Compound, Space group, Case, Functional, Remark, Result
Nb4Co3Ir, I4/mmm, -1.5% uniaxial strain along [110], PET-MAD-S 1.6 (machine-learned potential), without LO-TO splitting, ω_max(Γ) 281 cm^-1
Ca2Pd3Sb, R-3m, -, MACE-MPA-0 (machine-learned potential), -, formation energy from the elements -0.8 eV per atom